reaction Ru(EtCp)(dmpd)* → Ru(cyclo[C(CH2CH3)CCHCHCH])(dmpd)* + H* on Ru(10-15) precovered with 5.9 CO per nm², 1.69 nm² cell, dmpd: 2,4-dimethylpentadienyl; rev-vdW-DF2 (remark: this method missed its lab check on clean surfaces' barriers; the barrier may be too high, as the path starts above the reactants' lowest state; any barrier to entering the layer is left out); E_TS − E(gas-phase reactant) -2.19 eV
CH3OH* dissociation to CH3O* + H* on CH2CHCH2/Ir(211) with 1.8 CH2CHCH2 species/nm², 1.09 nm² cell; rev-vdW-DF2 (remark: this method missed its lab check on clean surfaces' barriers; any barrier to entering the layer is left out); E_TS − E(gas-phase reactant) -0.31 eV
the reaction Mo(C6H6)2* → Mo(cyclo[CCHCHCHCHCH])(C6H6)* + H* on Mo(321) precovered with 1.2 C6H6 per nm², 1.67 nm² cell; r2SCAN+rVV10//rev-vdW-DF2 (remark: the same calculation in rev-vdW-DF2 missed its lab check on clean surfaces' barriers; DFT didn't follow the whole path); E_TS − E(gas-phase reactant) -4.72 eV
reaction H2O2* → 2 OH* on Rh(111) precovered with 1.9 (MeCp) per nm², 1.57 nm² cell; RPBE//rev-vdW-DF2 (remark: any barrier to entering the layer is left out; the top lies below the separated reactants or products); E_TS − E(gas-phase reactant) -0.04 eV